Calculated properties

Task: estimate the an estimate of Ce³⁺'s light (r2SCAN+U ΔSCF and a learned potential's force constants, scaled to measurement) result for KNa2GdI6 [R3, no. 146].
Answer: estimated photon energy of 5d → 4f emission from trivalent cerium 3.11 eV